Computed values

amorphous SiO2 with 4.1 OH per nm², trimethylindium adsorbed, 1.45 nm² cell / r2SCAN+rVV10 (remark: one patch of a glass that a learned potential made; the slab has a lower form) / d_min(In_molecule–O_surface) 2.47 angstrom / Bader net charge of the adsorbate 0.04 e
adlayer of atomic Si on Si-terminated PtSi(011) (axes b < a < c), slab area 1.58 × 10⁻¹⁴ cm² per cell / RPBE//rev-vdW-DF2 (remark: not checked against measurements; at best metastable in rev-vdW-DF2; lies above a mixture of thinner and denser layers in rev-vdW-DF2) / average formation energy per adsorbate at a coverage of 15.2 nm⁻², relative to gas-phase SiH4 and H2 0.19 eV
interstitial O in amorphous InGaZnO4 (cooled at 3 K/ps), at a site where it rests at charge 0 as a peroxide ion, with O bonded to Ga at 1.98 Å, In at 2.13 Å, and O bonded to Zn at 2.01 Å, In at 2.23 Å / DFT-HSE06 (remark: a learned potential made the glass; not checked against measurements, and a related check on crystals missed; one site in one model) / (0/2−) CTL above the VBM 1.67 eV
Y-Au compound YAu2 in I4/mmm, tetragonal, grain-boundary-free, perfectly rough surfaces (p = 0), orientationally averaged / r2SCAN + a Boltzmann size-effect model (remark: not checked against measurements; its bulk resistivity comes from a calculation that missed its lab check) / resistivity at 295 K for a film thickness of 5 nm 26.0 micro-ohm cm / resistivity at 295 K for a film thickness of 10 nm 18.9 micro-ohm cm / resistivity at 295 K for a film thickness of 20 nm 14.9 micro-ohm cm / resistivity at 295 K for a film thickness of 50 nm 12.4 micro-ohm cm
otherwise H-terminated Si(110), band of the Si-Si stretch of SiH3 bonded to Si (mixed with the motion of the slab's own bonds; one mode per cell) at the reacting site after the step SiH4(g) → SiH3* + H* (at two bonded surface atoms (bare Si and bare Si)), computational cell 1.3 nm² in area / rev-vdW-DF2 (remark: the product may have lower forms) / bond length averaged over the stretching bonds 2.365 angstrom
gas-phase ion-pair dissociation e⁻ + IrO2F → IrO2⁺ + F⁻ + e⁻ / PBE0-D3(BJ)//ωB97X-D3(BJ) (remark: not checked against measurements) / thermochemical threshold at 0 K 11.35 eV
wurtzite Al0.75Sc0.25N with 33.3% Ga on the cation sublattice, zero stress, one Al20Ga16Sc12N48 SQS supercell, best unconstrained minimum-energy path found for switching 48 f.u. / HSE06 on r2SCAN+rVV10 geometries / calculated bandgap energy (at the transition state) 3.83 eV
BN monolayer supported on a polar α-In2Se3-like Ga2Se3 monolayer, √7×√7 on √3×√3 cells, rotated by 11°, the polar layer strained to fit, the polar layer's dipole towards BN, which lies on its fourfold side / r2SCAN+rVV10 (remark: not checked against measurements) / valence band maximum relative to the vacuum above (at 0.50 of the way from Γ to K in the supercell's folded zone) -5.076 eV / layer 1 character of the valence-band maximum (bottom layer = 1) 100 % / layer 2 character of the valence-band maximum (bottom layer = 1) 0.00 % / CBM energy vs. upper vacuum level (supercell Γ point) -3.703 eV / fraction of the CBM state localized on layer 1 from the bottom 99 % / fraction of the CBM state localized on layer 2 from the bottom 1 %
iron substituting for tungsten next to one hydrogen adatom in free-standing monolayer 2H-WSe2 / dielectric-dependent range-separated hybrid r2SCAN (remark: a charge is only barely stable) / equilibrium charge state at midgap 0.00 e / highest stable charge state 1 e / lowest stable charge state -2 e
Si28B6P4O75 model of BPSG with three B and two P for every 14 Si, reaction Si-O + NH3 → Si-NH2 + H-O of one molecule with one Si-O bond, site selected as typical, Si–O distance 1.61 Å, first shell of 4 O for the attacked Si and 2 Si for the leaving O, Si–O–Si = 150° / transition-state theory on r2SCAN+rVV10 (remark: not checked against measurements; the glass is a bond-switching model; other bonds change too; may be several orders of magnitude too high; no tunnelling or back reaction) / reaction rate per bond at 25 °C in equilibrium with a gas reservoir at 1 bar (log10 of the value in s⁻¹) -26.3
Si(001)-2x1:Cl containing one C atom in the subsurface position right below the reaction site, reaction H(g) + Cl* → HCl(g) (abstraction by a radical) at a surface Si atom, slab model with a 2.36 nm² lateral cell / HSE06-D3(BJ)//r2SCAN+rVV10 (remark: r2SCAN+rVV10 missed its lab check on barriers) / barrier height referenced to the adsorbed state 0.40 eV / energy of the transition state above the separated reactants 0.38 eV / reverse activation energy from the adsorbed products 0.92 eV / overall energy barrier including desorption (largest rise from any state to a later one) 0.40 eV
the reaction Mo(C6H6)(CO)3* → Mo(cyclo[CCHCHCHCHCH])(CO)3* + H* on Mo(110) / r2SCAN+rVV10//rev-vdW-DF2 (remark: the same calculation in rev-vdW-DF2 missed its lab check; it probably has a faster way to split) / forward barrier E_a,fwd, referenced to the adsorbed reactant 1.29 eV / saddle-point energy with respect to the gaseous reactant -4.56 eV
aqueous reaction In(OH)2(H2O)-OSi(OH)3 + F⁻ (In–O cleavage, In silicate cluster model), 3 additional explicit water molecules, 1 M etchant, pathway in which the metal first binds the incoming group / r2SCAN-D4/SMD//B3LYP-D4 (remark: this method missed its lab check; includes the metal's uptake of water; the metal may hold too few waters; forms with a further bridge, which can be much lower, were left out) / free energy of the pre-reaction complex with respect to the isolated reactants at 25 °C -23.8 kJ mol⁻¹ / relative Gibbs energy of TS1 (In-F formation, 25 °C, separated reactants taken as zero) -8.1 kJ mol⁻¹ / Gibbs energy change at 25 °C from the separated reactants to the first intermediate (bond uncleaved, metal bearing a new group other than water) -45.3 kJ mol⁻¹ / Gibbs free energy change from the isolated reactants to the second transition state (involving 2 H transfers) at 25 °C -19.0 kJ mol⁻¹ / G_rel of intermediate 2 after coordination of a new non-water ligand to the metal and before bond cleavage (25 °C, reference: separated reactants) -28.2 kJ mol⁻¹ / Gibbs free energy of TS3 (In-O bond cleavage) relative to the separated reactants at 25 °C -10.4 kJ mol⁻¹
amorphous ternary oxide containing indium and gallium in a mole ratio of 1 to 5, O atom (bonded to 1 In and 2 Ga; 3.41 Å from the defect) at an O vacancy holding two H (charge +2; as one H on metal and a hydroxyl; the missing O was bonded to 3 Ga; nearest metals Ga at 2.0 Å, Ga at 2.2 Å, Ga at 2.6 Å, Ga at 3.2 Å and Ga at 3.4 Å) / DFT-r2SCAN (remark: such values missed their lab check; a learned potential made the glass) / NQCC C_Q for ¹⁷O 5.92 MHz / electric field gradient asymmetry parameter 0.71
the gas-phase dissociation Ga(O2CH)3⁻ (rearranged) → Ga(O2CH)2⁻ (rearranged) + O2CH / ωB97M-V//ωB97X-D3(BJ) (remark: not checked against measurements) / fragmentation energy at 0 K 2.89 eV
the reaction 5/2 Mo(s) + HCHO(g) → Mo2C(s) + 1/2 MoO2(s) + H2(g) / rev-vdW-DF2 (remark: not checked against measurements) / electronic contribution to the reaction energy -2.58 eV / reaction free energy at 200 °C with each gas at 1 bar -2.44 eV / reaction free energy at 300 °C with each gas at 1 bar -2.37 eV / reaction free energy at 400 °C with each gas at 1 bar -2.32 eV
RuCp2 adsorbed on fluorinated β-Ga2O3(010), with 2.9 terminal F and 8.7 bridging F per nm², adsorbed without dissociation, 0.73/nm² / r2SCAN+rVV10 (remark: the surface is metastable, as it has a lower form; a bond of the surface opens) / net Bader charge of the adsorbate 0.68 e / VL shift upon adsorption -1.76 eV
amorphous In-Ga-Zn oxide (In:Ga:Zn = 4:1:1), O atom (bonded to 2 In, 1 Ga and 1 Zn; 2.70 Å from the defect) at interstitial H (charge +1; as a hydroxyl; nearest metals Zn at 2.4 Å, In at 2.5 Å, In at 2.6 Å, In at 2.7 Å and In at 2.7 Å) / DFT-r2SCAN (remark: not checked against measurements; a learned potential made the glass; without the cell's charged background, about 0.2 eV higher per unit of positive charge; with the core hole its sign may differ) / initial-state contribution to the O 1s binding energy shift from the average over O atoms in the defect-free film 0.07 eV / initial-state O 1s core-level binding energy shift relative to the same atom in the defect-free structure 0.00 eV
silicon-rich hydrogenated amorphous silicon nitride (SiN:H) with 13% H (modelled as Si52N56H16), reaction Si-N + NH3 → Si-NH2 + H-N of one molecule with one Si-N bond, at one 1.78 Å bond picked as typical, with the attacked Si bonded to 3 N and 1 Si, and the leaving N to 3 Si at angles of 116° and 122° to the bond, in the product / r2SCAN+rVV10 (remark: the glass is a bond-switching model; the attacked bond doesn't fully break) / Si···N separation of the attacked centre and the leaving atom 2.03 angstrom / distance of the molecule's nitrogen atom from the attacked silicon atom 1.87 angstrom / internuclear distance r from the transferred H to the N of the attacking molecule 2.13 angstrom / distance between the leaving-group nitrogen and the transferring hydrogen 1.03 angstrom
tetragonal P42/nmc HfO2 with N occupying 3.12% of anion sites and compensating V_O on 1.56% of O sites, σ = 0, Hf32O61N2 supercell / DFT-HSE06 (remark: the same calculation in r2SCAN+rVV10 missed its lab check; the tetragonal cell is distorted, and is tetragonal only on average; linear only in small fields) / tr(ε^S)/3 (static, relative) 41.6 / lowest principal static dielectric constant at constant strain 19.5 / intermediate principal value of the clamped static dielectric tensor 43.1 / maximum principal value of the clamped static dielectric tensor (constant strain) 62.1
amorphous ternary oxide containing gallium and zinc in a mole ratio of 5 to 1, O atom (neighbours Ga at 1.90 Å (which has 4 O), Ga at 1.95 Å (5 O), Ga at 2.01 Å (5 O), Zn at 2.03 Å (5 O)), no defects, quench #1 / LAK ΔSCF on r2SCAN geometries (remark: not checked against measurements; a learned potential made the glass) / O 1s XPS binding energy shift vs. the mean over O atoms in the defect-free film 0.34 eV
the reaction Ru(EtCp)(dmpd)* + H* → Ru(dmpd)* + EtCpH* on Ru(10-15), EtCpH: 1-ethylcyclopentadiene, dmpd: 2,4-dimethylpentadienyl / harmonic transition-state theory on RPBE//rev-vdW-DF2 (remark: the path may rise further; the barrier may be far too high, as the path may not begin at the reactant's lowest pose; only an estimate, as no saddle converged) / lg(k_f/s⁻¹) at 200 °C, site-normalised, unit coverages -7.7 / lg(k_f/s⁻¹) at 300 °C, site-normalised, unit coverages -4.0 / lg(k_f/s⁻¹) at 400 °C, site-normalised, unit coverages -1.5 / log₁₀(k_−1/s⁻¹), reverse step, per site with θ = 1 for each reacting adsorbate, T = 300 °C -12.1
antipolar orthorhombic (Pbca) HfO2, stress-free / r2SCAN+rVV10 / shortest lattice parameter of the pseudocubic cell 4.991 angstrom / b_pc (a_pc ≤ b_pc ≤ c_pc) 5.048 angstrom / pseudocubic long-axis length 5.219 angstrom
bond scission of adsorbed CH3N(CH2)CH2CH2N(CH3)CH3 that gives CH3N(CH3)CH2CH2NCH3* and CH2* on the Si-terminated (111) surface of CoSi2 / harmonic transition-state theory on RPBE//rev-vdW-DF2 / log10 k_fwd (s⁻¹) at 200 °C 8.1 / log10 k_fwd (s⁻¹) at 300 °C 9.0 / log10 k_fwd (s⁻¹) at 400 °C 9.7 / log₁₀(k_−1/s⁻¹), reverse step, per site with θ = 1 for each reacting adsorbate, T = 300 °C 3.0
loss of one F atom from adsorbed SiF3CH3 to the surface, forming SiF2CH3* and F*, on Si-terminated Mo3Si(110) / rev-vdW-DF2 (remark: this method missed its lab check) / forward barrier E_a,fwd, referenced to the adsorbed reactant 0.91 eV / saddle-point energy with respect to the gaseous reactant 0.59 eV
gas-phase reaction SnCl3(NMe2) → SnCl2(NMe2) + Cl / a collision-limit estimate on ωB97M(2)//PBE0-D3(BJ) (remark: not checked against measurements) / common logarithm of an upper bound on the high-pressure-limit rate constant in s⁻¹ at 200 °C -18.9 / common logarithm of an upper bound on the high-pressure-limit rate constant in s⁻¹ at 300 °C -12.5 / common logarithm of an upper bound on the high-pressure-limit rate constant in s⁻¹ at 400 °C -8.0
amorphous indium gallium zinc oxide with an atomic ratio of In:Ga:Zn = 2:1:1, O atom (bonded to 2 In, 1 Ga and 1 Zn; 3.02 Å from the defect) at an O vacancy (charge 0; the missing O was bonded to 3 In and 1 Ga; nearest metals In at 1.5 Å, In at 1.9 Å, Ga at 2.4 Å, In at 2.8 Å and Zn at 3.2 Å) / DFT-r2SCAN (remark: not checked against measurements; a learned potential made the glass; includes a lasting rearrangement of the glass; with the core hole its sign may differ) / initial-state contribution to the O 1s binding energy shift from the average over O atoms in the defect-free film 0.74 eV / initial-state O 1s core-level binding energy shift relative to the same atom in the defect-free structure 0.50 eV
amorphous MoO3 with 4.1 OH/nm² (model of the native oxide on Mo), reaction [C4H9O3P]H* + MoO2Cl2 → [C4H9O3P]MoO2Cl* + HCl at a full inhibitor layer of butylphosphonic acid (bound by BuPO3H2 + OH* → PC4H10O3* + H2O; 3.4 per nm²), 1.46 nm² periodic slab, gas held at 10 Pa / transition-state theory on HSE06-D3(BJ)//r2SCAN+rVV10 (remark: not checked against measurements; from a constrained structure, not a true saddle; one patch of a glass that a learned potential made; with estimated vibrations) / Arrhenius activation energy for reaction from the adsorbed state (400 °C) 0.44 eV / log10 k_fwd (k_fwd in s⁻¹, adsorbed reactant) at 400 °C 9.9 / log10 of the reactive sticking probability at 400 °C -3.1
W-doped SnO2 (P42/mnm, 4.17% of Sn sites substituted, 1.1×10²¹ cm⁻³), periodic neutral impurities, r2SCAN lattice of the undoped host, spin-orbit coupling neglected / HSE06 on r2SCAN geometries (remark: this method missed its lab check; dopant states pin the Fermi level, so the carrier count is an estimate) / calculated doping-induced band gap change between the host-like band edges 0.054 eV
magnesium oxide MgO in Fm-3m, cubic, (311) facet, 16.4 Å slab cleaved between layers 0.63 Å apart to expose O and Mg on opposite faces, positions optimized in the 1×1 cell, oxygen lying 2.42 Å below the highest atom of the oxygen face / DFT-r2SCAN (remark: may depend on the slab's thickness) / z − z_bulk (z along the outward surface normal) 0.00 angstrom / in-plane shift Δr_∥ from the bulk lattice site 0.02 angstrom / Bader charge -1.64 e / shortest oxygen-magnesium distance 2.058 angstrom / on-site magnetic moment m 0.04 μB
gas-phase dissociative electron attachment e⁻ + SiH3(OSiMe3) → SiH3⁻ + OSiMe3 / PBE0-D3(BJ)//ωB97X-D3(BJ) (remark: not checked against measurements) / thermochemical threshold at 0 K 3.92 eV
cubic GaP, P-site O, charge 0, spin 1/2, about C3v symmetry, nucleus: P with 4 Ga at 2.35 to 2.39 Å, 4.42 Å from the atom with the most spin, mean of 6 alike / r2SCAN on HSE06 geometries / net spin within the atom's Voronoi cell 0.008 electrons